| compound | space group | method | energy of formation [eV/atom] |
|---|---|---|---|
| In11Te16 | #115 | r2SCAN+rVV10 | -0.36 |
| La3ZnO | Pm-3m | r2SCAN+rVV10 | -1.36 |
| Ta2Mn4Al3C3 | C2/c | r²SCAN | -0.32 |
| LaCoNiAs2 | #119 | r²SCAN | -0.83 |
| C4H14CaN2O7 | #2 | r2SCAN+rVV10 | -0.94 |
| ScCuSi | #11 | r²SCAN | -0.70 |
| Ba2MgAg3Sb4 | #115 | r2SCAN+rVV10 | -0.67 |
| Yb2Fe3O7 | Cmc21 | r2SCAN+U | -2.41 |
| AgIr4S8 | #12 | r²SCAN | -0.48 |
| Ni3VSb2(PO4)6 | #146 | r2SCAN+U | -2.04 |
| Ca5Ti2N6 | C2/c | r²SCAN | -1.37 |
| barium orthotellurate | #14 | r²SCAN | -2.48 |